formula & symmetry & system & functional & full width at half maximum of the defect emission at room temperature [eV] & HR factor of the defect \\
\hline
SiO2 & #72 & vanadium on the silicon site & the study of a defect (r2SCAN, along one configuration coordinate) & 0.86 & 9.2 \\